Simulation summary

C14H15N3OS2 (P-1)
functional: r2SCAN+rVV10
electric field gradient V_zz at O: -14.6 ×10²¹ V/m²
electric field gradient asymmetry η at the oxygen nucleus: 0.24
O quadrupolar coupling magnitude: 9.04 MHz
O NQR frequency ν_NQR (highest line): 2.68 MHz

tetragonal Sc₂Mg₃Ag₂Au (P4̄m2)
functional: DFT-r2SCAN
electric field gradient V_zz at Sc: -1.11 ×10²¹ V/m²
electric field gradient asymmetry η at the scandium nucleus: 0.50
Sc quadrupolar coupling magnitude: 5.89 MHz
Sc NQR frequency ν_NQR (highest line): 1.23 MHz

RhIr2Cu (C2/m)
functional: DFT-r2SCAN
electric field gradient V_zz at Rh: -6.49 ×10²¹ V/m²
electric field gradient asymmetry η at the rhodium nucleus: 0.93
electric field gradient V_zz at Cu: -0.86 ×10²¹ V/m²
electric field gradient asymmetry η at the copper nucleus: 0.42
Cu quadrupolar coupling magnitude: 4.55 MHz
Cu NQR frequency ν_NQR (highest line): 2.34 MHz

Pd7SnBi2P2 (I4/mmm)
functional: DFT-r2SCAN
electric field gradient V_zz at P: -3.82 ×10²¹ V/m²
electric field gradient asymmetry η at the phosphorus nucleus: 0.00

rhombohedral Ce₂Fe₁₇H₃ (R3̄m)
functional: DFT-r2SCAN
electric field gradient V_zz at H: 0.18 ×10²¹ V/m²
electric field gradient asymmetry η at the hydrogen nucleus: 0.93
H quadrupolar coupling magnitude: 0.013 MHz
H NQR frequency ν_NQR (highest line): 0.012 MHz

tetragonal ZrZn₂Si (P4/mmm)
functional: DFT-r2SCAN
electric field gradient V_zz at Zr: -1.16 ×10²¹ V/m²
electric field gradient asymmetry η at the zirconium nucleus: 0.00
Zr quadrupolar coupling magnitude: 4.93 MHz
Zr NQR frequency ν_NQR (highest line): 1.48 MHz
electric field gradient V_zz at Zn: 4.57 ×10²¹ V/m²
electric field gradient asymmetry η at the zinc nucleus: 0.97

triclinic PS₅Cl (P1)
functional: r2SCAN+rVV10
electric field gradient V_zz at P: 5.62 ×10²¹ V/m²
electric field gradient asymmetry η at the phosphorus nucleus: 0.95
electric field gradient V_zz at Cl: 27.9 ×10²¹ V/m²
electric field gradient asymmetry η at the chlorine nucleus: 0.07
Cl quadrupolar coupling magnitude: 55.1 MHz
Cl NQR frequency ν_NQR (highest line): 27.6 MHz

monoclinic AgScCr₂O₇ (C2)
functional: r2SCAN+U
electric field gradient V_zz at Cr: -5.78 ×10²¹ V/m²
electric field gradient asymmetry η at the chromium nucleus: 0.32
Cr quadrupolar coupling magnitude: 21.0 MHz
Cr NQR frequency ν_NQR (highest line): 10.7 MHz

tetragonal Pu₂Rh₂In (P4/mbm)
functional: DFT-r2SCAN
electric field gradient V_zz at Rh: 9.30 ×10²¹ V/m²
electric field gradient asymmetry η at the rhodium nucleus: 0.76
electric field gradient V_zz at In: 8.43 ×10²¹ V/m²
electric field gradient asymmetry η at the indium nucleus: 0.11
In quadrupolar coupling magnitude: 157 MHz
In NQR frequency ν_NQR (highest line): 26.2 MHz

orthorhombic Mo₃RuB₃ (Cmcm)
functional: DFT-r2SCAN
electric field gradient V_zz at Ru: 5.36 ×10²¹ V/m²
electric field gradient asymmetry η at the ruthenium nucleus: 0.52
Ru quadrupolar coupling magnitude: 59.7 MHz
Ru NQR frequency ν_NQR (highest line): 17.1 MHz

monoclinic AuTeSe₄ (C2/m)
functional: r2SCAN+rVV10
electric field gradient V_zz at Te: -94.7 ×10²¹ V/m²
electric field gradient asymmetry η at the tellurium nucleus: 0.13

TiV4Cr (P4/mmm)
functional: DFT-r2SCAN
electric field gradient V_zz at Ti: -0.11 ×10²¹ V/m²
electric field gradient asymmetry η at the titanium nucleus: 0.00
Ti quadrupolar coupling magnitude: 0.659 MHz
Ti NQR frequency ν_NQR (highest line): 0.141 MHz
electric field gradient V_zz at Cr: -2.15 ×10²¹ V/m²
electric field gradient asymmetry η at the chromium nucleus: 0.00

monoclinic TaTe₃ (P2₁/m)
functional: r2SCAN+rVV10
electric field gradient V_zz at Ta: 11.8 ×10²¹ V/m²
electric field gradient asymmetry η at the tantalum nucleus: 0.05
Ta quadrupolar coupling magnitude: 904 MHz
Ta NQR frequency ν_NQR (highest line): 194 MHz

hexagonal ErCuGe (P6₃mc)
functional: DFT-r2SCAN
electric field gradient V_zz at Cu: 3.54 ×10²¹ V/m²
electric field gradient asymmetry η at the copper nucleus: 0.00
Cu quadrupolar coupling magnitude: 18.9 MHz
Cu NQR frequency ν_NQR (highest line): 9.43 MHz
electric field gradient V_zz at Ge: 4.08 ×10²¹ V/m²
electric field gradient asymmetry η at the germanium nucleus: 0.00

tetragonal V₄MnRu₃ (P4/mmm)
functional: DFT-r2SCAN
electric field gradient V_zz at Mn: 0.03 ×10²¹ V/m²

triclinic La₂ZnMoO₆ (P1̄)
functional: r2SCAN+U
electric field gradient V_zz at La: -13.6 ×10²¹ V/m²
electric field gradient asymmetry η at the lanthanum nucleus: 0.70
La quadrupolar coupling magnitude: 67.6 MHz
La NQR frequency ν_NQR (highest line): 13.7 MHz
electric field gradient V_zz at Zn: 2.72 ×10²¹ V/m²
electric field gradient asymmetry η at the zinc nucleus: 0.94